Simulation summary

1. Na2MnF6 (No. 162), spins alternating (11-20) planes: r2SCANh calculated band gap 4.8 eV
2. ordered Ga0.625Al0.375P0.75As0.25 (No. 8): WC calculated band gap 1.4 eV